Crystal & System & Functional & Remark & Bader charge of reacting V (TS) [e] & Bader charge of reacting N (TS) [e] \\
\hline
hydroxylated (101) surface of α-cristobalite SiO2, 4.9 OH nm⁻², all single silanols & reaction O-V(NMe2)3* + H2O → O-V(NMe2)2(OH)* + HNMe2 (co-reactant's ligand exchange; following O-H* + V(NMe2)4 → O-V(NMe2)3* + HNMe2; the grafted V is bonded to one O of the surface), periodic surface cell, 1.63 nm² & r2SCAN+rVV10 & the reference surface isn't in its lowest form; the reference surface relaxed to a lower form & 1.98 & -1.19 \\